First-principles data

We ran LAK on r2SCAN geometries on Bi-doped Ge (Fd-3m, 8.1×10²⁰ cm⁻³, 1.85 at.% substitutional Bi) (regularly spaced neutral dopants, constrained to the pristine r2SCAN cell, no SO coupling, CBM assigned to the L point) (remark: not checked against measurements; the sampled k-points may miss some valleys) and found that its Fermi level position above the CBM is 0.401 eV.